Computed values

| compound | theory | remark | relative energy of substitutional Nb, referenced to the most stable Nb state there [eV] | energy of the Nb–vacancy complex on Ru sites above the most stable Nb configuration there [eV] |
|---|---|---|---|---|
| Nb diffusion along the (10-12)[1-210] symmetric tilt grain boundary in hcp Ru | RPBE | the same calculation in r2SCAN missed its lab check | 0.00 | 1.41 |